First-principles data

free-standing rock-salt (Fm-3m) AlN(100) slab with 8 cation layers, 2×2 supercell, 2 H2O adsorbed on each surface per 32 Å² cell by LDA on r2SCAN+rVV10 geometries (remark: not checked against measurements; it may have no barrier to the lower form; only metastable) => energy relative to the bulk wurtzite (P63mc) phase and free H2O at 0 K 110.1 meV per cation